Formula  Case  Functional  Remark  net Ru deposition per ALD cycle at 200 °C [atoms/nm²]  net Ru deposition per ALD cycle at 300 °C [atoms/nm²]  net Ru deposition per ALD cycle at 400 °C [atoms/nm²]
thermal ALD of Ru on Ru(10-11) from Ru(trimethylenemethane)(CO)3, followed by O2  doses: 10 Pa for 2 s then 100 Pa for 10 s, with 5 s purges, tmm: trimethylenemethane  a mean-field microkinetic model on r2SCAN+rVV10//rev-vdW-DF2 (worse than guessing on published processes)  this model missed its lab check; the model has no sink for the precursor's carbon, so any that stays limits growth; saturation is unsure, as dense layers rebuild the surface; self-limited growth  3.5  4.3  5.5